First-principles data

- HfMo3Ti2N6 (space group P3m1, trigonal): MACE-MPA-0 (machine-learned potential) elastic constant C44 129.9 GPa, Poisson's ratio (Hill average) 0.302, longitudinal speed of sound in a polycrystal 7.756 km/s, transverse speed of sound in a polycrystal 4.132 km/s, elastic Debye temperature 631.3 K
- ErNiO2 (space group R-3m, rhombohedral): MACE-MPA-0 (machine-learned potential) (remark: not the ground state) elastic constant C44 21.92 GPa, Poisson's ratio (Hill average) 0.343, longitudinal speed of sound in a polycrystal 4.833 km/s, transverse speed of sound in a polycrystal 2.361 km/s, elastic Debye temperature 313.8 K
- tin monophosphide (space group P-3m1, trigonal): rev-vdW-DF2 elastic constant C44 26.32 GPa, Poisson's ratio (Hill average) 0.240
- PdNiSi (space group P4/nmm, tetragonal): SevenNet-l3i5 (machine-learned potential) elastic constant C44 36.04 GPa, Poisson's ratio (Hill average) 0.397, longitudinal speed of sound in a polycrystal 5.621 km/s, transverse speed of sound in a polycrystal 2.327 km/s, elastic Debye temperature 334.2 K